Computed values

Crystal, Symmetry, System, Theory, Bi–P nearest-neighbour bond length for charge +2 [angstrom], off-centre displacement of the Bi atom at charge +2 [angstrom], Bi–P nearest-neighbour bond length for charge +1 [angstrom], off-centre displacement of the Bi atom at charge +1 [angstrom], Bi–P nearest-neighbour bond length for charge 0 [angstrom], off-centre displacement of the Bi atom at charge 0 [angstrom]
InAl3P4, P-43m, "Bi on Al's site, an ordered alloy", HSE, 2.57, 0.00, 2.65, 0.00, 2.70, 0.01